Computed values

1. C3H4F3NO (space group P21/c): r²SCAN+rVV10 E above hull 203 meV per atom, energy of cohesion 4.47 eV atom⁻¹, mass density 1.79 g cm⁻³
2. orthorhombic Ba5RhAu2O (space group #36): r2SCAN closest Ba–O contact distance 2.38 Å, closest Ba–Rh contact distance 2.84 Å, closest Ba–Au contact distance 3.39 Å